First-principles data

Formula & Symmetry & Method & Shear modulus [GPa] & Young's modulus [GPa] \\
\hline
CuFeInO$_4$ & P2$_1$/m & r2SCAN+U & 57 & 154 \\
CaNiSi2O6 & C2/c & r2SCAN+U & 70 & 176 \\
Mn3GeC & I4/mcm & r2SCAN & 92 & 227 \\
Cu$_4$MgO$_5$ & I4/m & r2SCAN & 70 & 177 \\
TaReB & P-62m & r2SCAN & 205 & 509 \\
Sr$_4$Y$_4$Mn$_2$Fe$_3$Zr$_3$O$_{24}$ & Cc & r2SCAN & 77 & 201 \\
Re$_2$C & P6$_3$mc & r2SCAN & 275 & 678 \\
cobalt metaborate (CoB$_2$O$_4$) & P1 & r2SCAN+U & 103 & 259 \\
Sr2SiO4 & I4/mmm & r2SCAN & 86 & 214 \\
Nb$_2$Se$_3$ & P6$_3$22 & r2SCAN & 60 & 147 \\
NbCoB & Pmmn & r2SCAN & 166 & 410 \\
Ga$_8$GeAs$_6$Te & F$\bar{4}$3m & r2SCAN & 43 & 106 \\
V$_9$Cr$_3$Ni$_4$ & P4$_2$/mmc & r2SCAN & 108 & 273 \\
Cs$_3$Li$_2$I$_5$ & Pnma & r2SCAN & 5 & 12 \\
Cs$_2$NbCrAs$_4$ & Ccce & r2SCAN & 10 & 26 \\
YNiZn$_4$ & P$\bar{6}$m2 & r2SCAN & 43 & 114 \\
K$_4$AgCuGeF$_{12}$ & I4$_1$md & r2SCAN+U & 15 & 39 \\
ReRuIr$_2$ & Cmcm & r2SCAN & 219 & 552 \\
SrTcO$_3$ & Pnma & r2SCAN & 80 & 210 \\
VCr$_2$As$_3$ & P6$_3$/mcm & r2SCAN & 59 & 149 \\
Ba$_2$MnO$_4$ & I4/mmm & r2SCAN+U & 57 & 145 \\
Sr$_2$TiVN$_4$ & P4mm & r2SCAN & 45 & 121 \\
Y$_3$NiBS$_7$ & P6$_3$ & r2SCAN & 39 & 99 \\
Zr2B2N & P-6m2 & r2SCAN & 188.3 & 452 \\